Computed values

| crystal | space group | theory | result | experimental value |
|---|---|---|---|---|
| lanthanum yttrium oxide (La5Y3O12) | I212121 | r2SCAN | index of refraction for a-polarized light 1.985; n (E ∥ b) 1.980; refractive index for light polarized along the c axis 1.984 | - |
| Cu3NbSe3S | R3m | r2SCAN | n (E ⊥ c) 2.608; refractive index for light polarized along the c axis 2.581 | - |
| lead zirconium oxide (PbZr3O8) | I-42m | r2SCAN | n (E ⊥ c) 2.396; refractive index for light polarized along the c axis 2.239 | - |
| MgGa2SiN4 | I-42m | r2SCAN | n (E ⊥ c) 2.181; refractive index for light polarized along the c axis 2.198 | - |
| magnesium zinc telluride (MgZnTe2) | P3m1 | r2SCAN | n (E ⊥ c) 2.518; refractive index for light polarized along the c axis 2.483 | - |
| magnesium cadmium selenide (Mg2Cd3Se5) | I-4m2 | r²SCAN and r²SCAN+rVV10 | n (E ⊥ c) 2.331; refractive index for light polarized along the c axis 2.315 | - |
| BaSi4O9 | P321 | r2SCAN | n (E ⊥ c) 1.704; refractive index for light polarized along the c axis 1.667 | - |
| NaAlP2S6 | Fdd2 | r2SCAN | index of refraction for a-polarized light 1.913; n (E ∥ b) 2.034; refractive index for light polarized along the c axis 2.222 | - |
| GaSiPS | P3m1 | r²SCAN and r²SCAN+rVV10 | n (E ⊥ c) 2.819; refractive index for light polarized along the c axis 2.331 | - |
| beta-NaAlO2 | - | r2SCAN | index of refraction for a-polarized light 1.585; n (E ∥ b) 1.570; refractive index for light polarized along the c axis 1.582 | refractive index 1.566 (at 589 nm) |
| calcium yttrium sulfide (CaY4S7) | Cm | r2SCAN | index of refraction (polarization at polar angle 28° from z, azimuth 0° from x) 2.389; index of refraction (polarization at polar angle 62° from z, azimuth 180° from x) 2.460; n (E ∥ b) 2.508 | - |
| Ca3Ti2O7 | Imm2 | r2SCAN | index of refraction for a-polarized light 2.212; n (E ∥ b) 2.192; refractive index for light polarized along the c axis 2.175 | Ca3Ti2O7 (Cmc21): refractive index 2.22 (at 589 nm, in the basal plane), refractive index 2.16 (at 589 nm, along c) |
| sodium indium bromide (NaInBr4) | P212121 | r2SCAN | index of refraction for a-polarized light 1.812; n (E ∥ b) 1.805; refractive index for light polarized along the c axis 1.787 | - |
| SnGe4O9 | C2 | r2SCAN | index of refraction (polarization at polar angle 44° from z, azimuth 180° from x) 1.892; n (E ∥ b) 1.931; index of refraction (polarization at polar angle 46° from z, azimuth 0° from x) 1.972 | - |
| tin sulfide (SnS) | Cmc21 | r2SCAN | index of refraction for a-polarized light 3.406; n (E ∥ b) 3.403; refractive index for light polarized along the c axis 3.565 | SnS (orthorhombic): refractive index 3.6 (single crystal, infrared, extrapolated to zero wavelength, excluding lattice and free-carrier parts, infrared reflection) |
| Ba3As2P | P-62m | r²SCAN and r²SCAN+rVV10 | n (E ⊥ c) 2.549; refractive index for light polarized along the c axis 2.990 | - |
| SrS2O6 | R3 | r²SCAN and r²SCAN+rVV10 | n (E ⊥ c) 1.479; refractive index for light polarized along the c axis 1.464 | - |
| cadmium zinc selenide (CdZnSe2) | P3m1 | r²SCAN and r²SCAN+rVV10 | n (E ⊥ c) 2.516; refractive index for light polarized along the c axis 2.560 | - |
| silver tungsten sulfide (Ag2WS4) | P-42m | r²SCAN and r²SCAN+rVV10 | n (E ⊥ c) 2.307; refractive index for light polarized along the c axis 2.073 | - |
| tungsten nitride (WN2) | P6422 | r2SCAN | n (E ⊥ c) 2.941; refractive index for light polarized along the c axis 3.115 | - |
| cadmium zinc selenide (CdZn2Se3) | Cc | r2SCAN | index of refraction (polarization at polar angle 33° from z, azimuth 180° from x) 2.534; n (E ∥ b) 2.547; index of refraction (polarization at polar angle 57° from z, azimuth 0° from x) 2.548 | - |
| RbGe3NbO9 | P-6c2 | r2SCAN | n (E ⊥ c) 1.739; refractive index for light polarized along the c axis 1.839 | - |
| CaMg2WN4 | Pmn21 | r2SCAN | index of refraction for a-polarized light 2.163; n (E ∥ b) 2.123; refractive index for light polarized along the c axis 2.178 | - |
| SrAg2SnSe2S2 | C2 | r2SCAN | index of refraction (polarization at polar angle 53° from z, azimuth 0° from x) 2.439; index of refraction (polarization at polar angle 37° from z, azimuth 180° from x) 2.684; n (E ∥ b) 2.788 | - |
| Al2SiS | I-42d | r2SCAN | n (E ⊥ c) 2.917; refractive index for light polarized along the c axis 3.012 | - |
| Zr-Fe-Pd-Bi compound Zr2FePdBi2 | I-42d | r2SCAN | n (E ⊥ c) 4.537; refractive index for light polarized along the c axis 4.550 | - |
| sodium strontium phosphide (NaSrP) | P-62m | r2SCAN | n (E ⊥ c) 2.593; refractive index for light polarized along the c axis 2.582 | - |
| Y2Ag2Te3Se | Cm | r2SCAN | index of refraction (polarization at polar angle 2° from z, azimuth 180° from x) 2.987; index of refraction (polarization at polar angle 88° from z, azimuth 0° from x) 3.093; n (E ∥ b) 3.122 | - |
| Mg2MoO4(SeO3) | P21 | r2SCAN | index of refraction (polarization at polar angle 54° from z, azimuth 180° from x) 1.741; n (E ∥ b) 1.748; index of refraction (polarization at polar angle 36° from z, azimuth 0° from x) 1.762 | - |
| C2H6KN4O4P | Fdd2 | r2SCAN | index of refraction for a-polarized light 1.591; n (E ∥ b) 1.665; refractive index for light polarized along the c axis 1.536 | - |
| LiBrO4·3H2O | P63mc | r2SCAN | n (E ⊥ c) 1.585; refractive index for light polarized along the c axis 1.532 | - |
| Na2BaTi2Si4O14 | Ima2 | r2SCAN | index of refraction for a-polarized light 1.745; n (E ∥ b) 1.753; refractive index for light polarized along the c axis 1.779 | refractive index 1.732 (batisite, at 589 nm, middle principal value), refractive index 1.727 (batisite, at 589 nm, least principal value) |